{"compound": "Mo Σ13(320) grain boundary", "method": "LDA (VASP, on a learned potential's structure, mesh ang: 45)", "GB energy [J/m^2]": 1.927}
{"compound": "a Σ9(114) grain boundary in Cu", "method": "PET-MAD (a learned potential)", "GB energy [J/m^2]": 0.69, "GB excess volume [Å]": 0.160}